Calculated properties

NiAs-type AlAs in P6_3/mmc, Pb substitutional on Al (Pb_Al), 1 in 18; hybrid DFT (HSE06) (remark: doubtful: it includes the strain energy of another functional's geometry); ΔE_sub 1.96 eV
W2GeSi3 in P21/m, Al substituting for Ge, 1 in 4; DFT (r2SCAN); ΔE_sub -0.75 eV
LaCrOSe2 in C2/m, Pt substitutional on Cr (Pt_Cr) (12-fold site), 1 in 6; DFT (PBEsol); ΔE_sub 2.18 eV
Ni2Al9 in P21/c, Hg substituting for Al (site 5 of 5), 1 in 36; DFT-LDA (remark: doubtful: it includes the strain energy of another functional's geometry); ΔE_sub 0.53 eV
cubic perovskite TlMnCl3 in Pm-3m, Br substitutional on Cl (Br_Cl), 1 in 18; r2SCAN+rVV10 (remark: doubtful: it includes the strain energy of another functional's geometry); ΔE_sub 0.45 eV
Pb2OClI in C2/m, F substituting for O, 1 in 6; DFT (r2SCAN) (remark: doubtful); ΔE_sub -0.15 eV
TiAg4 in C2/m, Sc substitutional on Ti (Sc_Ti), 1 in 6; r2SCAN+SOC (remark: doubtful: it includes the strain energy of another functional's geometry); ΔE_sub -1.40 eV
CdZn2Se3 in I-4m2, Al substituting for Cd, 1 in 5; DFT (PBEsol); ΔE_sub 0.55 eV
CaIn5O8 in F-43m, Pb substitutional on In (Pb_In) (4-fold site), 1 in 20; r2SCAN+SOC (remark: doubtful); ΔE_sub 0.35 eV
PdSe2 in Pa-3, Pb substituting for Pd, 1 in 8; vdW-DF (remark: doubtful: it includes the strain energy of another functional's geometry); ΔE_sub 0.02 eV
Zn2TiO4 in P4322, As substituting for Zn (6-fold site), 1 in 8; DFT (r2SCAN); ΔE_sub 3.32 eV
chalcopyrite CdGeAs2 in I-42d, Sn substituting for Cd, 1 in 8; PET-OMat-S+D3(BJ) (machine-learned potential); ΔE_sub 0.71 eV
VSe in Cmcm, Mo substitutional on vanadium (Mo_V), 1 in 16; DFT (PBEsol); ΔE_sub 1.41 eV
La2Au4GaGe3 in C222, Si substitutional on Ge (Si_Ge) (4-fold site), 1 in 9; DFT (PBEsol); ΔE_sub -0.07 eV
TlCoB2O6 in R-3, Ni substitutional on Co (Ni_Co), 1 in 4; DFT (PBEsol) (remark: doubtful); ΔE_sub 0.90 eV
TaW3S2Se6 in P3m1, As substituting for S (site 2 of 2), 1 in 6; MACE-MPA-0 (machine-learned potential) (remark: doubtful: it includes the strain energy of another functional's geometry); ΔE_sub 1.63 eV